{"compound": "gas-phase dissociative electron attachment e⁻ + HfCp2H → HfCpH⁻ + Cp", "method": "PBE0-D3(BJ)//ωB97X-D3(BJ)", "remark": "not checked against measurements", "minimum energy thermochemically required for the reaction at 0 K [eV]": 4.50}
{"compound": "bare a-InGaZnO₄", "system": "etch step HBr(g) → Br (on 2 Zn) + H (on 1 O) (HBr splitting its H-Br bond, starting over Ga and O), in-plane supercell area: 1.16 nm2", "method": "HSE06-D3(BJ)//r²SCAN+rVV10", "remark": "not checked against measurements; one patch of a glass that a learned potential made", "reaction energy ΔE_r from the isolated reactants to the product [eV]": -2.88}
{"compound": "gas-phase dissociation Rh(allyl)(CO) → Rh(CO) + allyl", "method": "CCSD(T)//ωB97X-D3(BJ)", "remark": "not checked against measurements", "bond dissociation energy at 0 K [eV]": 3.06}
{"compound": "amorphous SiO₂ slab terminated with OH at an areal density of 4.1 nm⁻²", "system": "etch step (*O)3SiCl + HCl(g) + H2O(g) → (*O)2SiCl2 + *OH + H2O(g) (HCl breaking the Si-O back bond, with H2O as the proton's relay), Si site with initial Si-O bond lengths of 1.60, 1.62 and 1.64 Å and Si-Cl of 2.04 Å, cleavage of the 1.64 Å bond, 1.45 nm² surface cell", "method": "HSE06-D3(BJ)//r²SCAN+rVV10", "remark": "one patch of a glass that a learned potential made; one site of one small amorphous model; the reference surface relaxed to a lower form; the surface is metastable, as it has a lower form", "calculated pre-reaction bandgap of the thin slab with surface states [eV]": 7.34, "energy of the highest occupied state of the initial slab, referenced to vacuum [eV]": -9.20, "lowest unoccupied level of the slab relative to the vacuum level before reaction [eV]": -1.86, "calculated energy gap E_g of the thin slab with its surface states at the transition state [eV]": 6.24, "calculated HOMO–LUMO gap of the thin slab after the step (including surface states, any gaseous product removed) [eV]": 7.27, "top of the slab's occupied states relative to vacuum at the end of the step, with any evolved gas removed [eV]": -9.18}